InSb-IV in No. 63, Co substituting for In (site 1 of 2), 1 in 12 by GGA-PBEsol → avg. dopant–NN distance (8 neighbors) 2.849 Å, volume change per atom -1.667 %